Compound, System, Method, Remark, Result
silylation channel of the gas-phase SnCl2 + Si2Cl6 reaction leading to Sn(SiCl3)Cl + SiCl4, -, ωB97M-V//ωB97X-D3(BJ), not checked against measurements, "Δ‡H at 298 K (singlet PES, referenced to separated reactants) 120.9 kJ/mol"
gas-phase ligand exchange SiH3N(CH3)2 + Si(CH3)3(N(CH3)2) → SiH2(N(CH3)2)2 + SiH(CH3)3, -, r2SCAN-D4//ωB97X-D3(BJ), "not checked against measurements; part of the path wasn't followed, so the barrier may be higher", "Δ‡H at 298 K (singlet PES, referenced to separated reactants) 97.7 kJ/mol"
gas-phase reaction SiBrI3 + HI → SiI4 + HBr, -, PW6B95-D3(BJ)//ωB97X-D3(BJ), the same calculation in ωB97M-V missed its lab check on activation energies, "Δ‡H at 298 K (singlet PES, referenced to separated reactants) 157.8 kJ/mol"
gas-phase silylation Co(tmeda)Cl2 + SiH2Cl2 → Co(SiHCl2)(tmeda)Cl + HCl, tmeda: tetramethylethylenediamine, PBE0-D3(BJ)//ωB97X-D3(BJ), not checked against measurements, enthalpy change from separated reactants to the quartet-path TS at 298 K 120.2 kJ/mol